Computed values

Q: What does Boltzmann equation in r²SCAN, with Cd's mass set to 65.4 give for Cu6CdFe2Sn3S12 [I-4, no. 82] (temperature: 300, mass of: Cd, mass: 65.4)?
A: The mean width of the phonons, as a share of their frequency, at 300 K by the Boltzmann equation in r2SCAN, with one element's mass changed is 2.75 %, the share of the lattice thermal conductivity that is tunnelling between modes at 300 K by the Boltzmann equation in r2SCAN, with one element's mass changed is 4.17 %, the share of the heat-carrying phonons' scattering that is by four-phonon collisions at 300 K by the Boltzmann equation in r2SCAN, with one element's mass changed is 17.2 % and the free path beyond which half of the heat is carried at 300 K by the Boltzmann equation in r2SCAN, with one element's mass changed is 137.3 nm.

Q: What does HSE06 give for Na2Ge2S5 [Cmcm, no. 63]?
A: The theoretical least direct gap is 3.73 eV.